DFT results

Calculations on β-germanium(IV) nitride ((0001) plane strained biaxially by +2.4%, remaining dimensions unchanged) with WC (remark: doubtful) yield a directionally averaged hole effective mass (harmonic mean) of 3.295 m_e.

Calculations on GeScInSe4 in I-4m2, #119 with revPBE (remark: doubtful) yield a D(E) averaged from about 0.2 eV below to about 0.2 eV above E$_{F}$ of 0.280 states/eV per atom.

Calculations on ScInO$_{3}$ in R3, #146 with DFT (PBEsol) yield an average volume per atom of 12.9 Å3/atom.

With PET-OMat-S (machine-learned potential), we obtain for TiSi$_{2}$C$_{3}$ in P3m1, #156 ((0001) biaxial strain, ε = -3%) an E$_{strained}$ − E$_{unstrained}$ of 29.29 meV per atom and an average of the two in-plane principal stresses (tension taken as positive) of -14.42 GPa.

With DFT (PBE), we obtain for a freestanding sheet of CrVCl$_{6}$ a highest spin moment of any atom of 2.714 μ_B.

Calculations on NiFeW$_{6}$ in Pm$\bar{3}$, #200 with SevenNet-l3i5 (machine-learned potential) yield a formation energy of 0.16 eV atom⁻¹.

With DFT (PBEsol), we obtain for Al$_{6}$Ni$_{2}$PtRh$_{3}$ in P4mm, #99 ((001) biaxial strain, ε = -2.25%) an average volume per atom of 12.9 Å3/atom.

With PET-MAD-S 1.6 (machine-learned potential), we obtain for AlGaInP$_{3}$ in P3m1, #156 (lattice fixed to that of InGaAlAs$_{3}$) a C$_{44}$ of 34.77 GPa, an isotropic Poisson ratio (VRH) of 0.182, a longitudinal sound velocity v$_{l}$ (polycrystalline) of 5.370 km s⁻¹, a polycrystalline transverse sound velocity of 3.349 km s⁻¹ and a Debye temperature (elastic) of 377.3 K.

Calculations on TiVSi4 in Amm2 (-3% uniaxial strain along [001]) with DFT (PBE) yield a cell length a of 3.597 Å, a cell parameter along the b axis of 3.514 Å, a unit-cell edge length c of 12.87 Å, a ρ$_{calc}$ of 4.313 g/cm^3, an average nearest-neighbor distance ⟨d$_{NN}$⟩ of 2.495 Å and a min. Si–1NN distance of 2.405 Å.

Calculations on Al4PAsSb2 in Pm with HSE06+D3(BJ) yield a calculated band gap of 1.37 eV.

With hybrid DFT (HSE06), we obtain for a freestanding sheet of VTaPtS$_{6}$ a net magnetization of 0.22 Bohr magnetons per atom.

Calculations on Si3Ge5 in P-43m (+1% biaxial strain in the (001) plane, other dimensions held) with GFN1-xTB (tight binding) (remark: without LO-TO splitting) yield a maximum zone-center phonon frequency (no LO-TO splitting) of 314 cm⁻¹.